Simulation summary

* PtZnAl4 [I4_1/amd]: r2SCAN C_abs/V of a small sphere in water (400–700 nm) 18 μm²/μm³, C_abs/V of a small sphere in water (700–1350 nm) 4.9 μm²/μm³